Computed values

Formula & System & Theory & Zero point energy (ZPE) [eV] \\
\hline
gaseous Rh(SiH3)(CO)2⁻ & doublet, anion of: dicarbonyl(silyl)rhodium & ωB97X-D3(BJ) & 1.081 \\
gaseous As(SiH3)2⁻ & singlet, anion of: bis(silyl)arsenic & ωB97X-D3(BJ) & 1.359 \\